Calculated properties

Q: What does r2SCAN+rVV10 give for the reaction SiH3CH3(g) → SiH3* + CH3* (dissociative adsorption) at two top atoms that surface each other across a trough (bare Si and bare Si) on otherwise hydrogen-terminated Si(110) surface (1.25 nm² slab cell)?
A: The d(Si-Si) of the new bond, product is 2.35 angstrom and the C–Si distance for the bond formed in the reaction, in the product is 1.89 angstrom.

Q: What does r2SCAN+rVV10 give for the reaction SiH2(g) + H* → SiH3* (insertion in a surface bond) at a surface Si atom on H-terminated Si0.5Ge0.5(001)-(2×1), pseudomorphically strained to Si (−2.0%) (2.36 nm² slab cell) (remark: one random arrangement of the alloy)?
A: The d(Si-Si) of the new bond, product is 2.33 angstrom and the Si–H distance for the bond formed in the reaction, in the product is 1.49 angstrom.

Q: What does r2SCAN+rVV10 give for the reaction SiH4(g) → SiH3* + H* (dissociative adsorption) at the two atoms of one dimer (bare Si and bare Si) on clean 2×1-reconstructed Si(001) surface with one C impurity just beneath the reaction site (2.36 nm² slab cell)?
A: The d(Si-Si) of the new bond, product is 2.34 angstrom and the H–Si distance for the bond formed in the reaction, in the product is 1.49 angstrom.

Task: estimate the r2SCAN+rVV10 result for the reaction SiH2Cl2(g) → SiHCl2* + H* (dissociative adsorption) at the two atoms of one dimer (bare Si and bare Si) on clean Si(001)-2×1, with one Ga atom in the nearest like top site that isn't bonded to the site (2.36 nm² cell).
Answer: d(Si-Si) of the new bond, product 2.32 angstrom and H–Si distance for the bond formed in the reaction, in the product 1.49 angstrom